Calculated properties

| Crystal | Method | Conduction band offset of GaN with respect to In0.3125Al0.6875N [eV] | Theoretical band gap E_g of GaN [eV] |
|---|---|---|---|
| In0.3125Al0.6875N/GaN heterojunction, (0001) orientation, at the in-plane lattice constant of GaN | HSE06 + spin-orbit coupling | 0.211 | 3.22 |